Task: estimate the DFT (r2SCAN) result for Cu₂Ba in P6/mmm.
Answer: spectral width of the hyperbolic regime 0.00 eV and mean imaginary part of the interband dielectric function from 800 to 2500 nm 23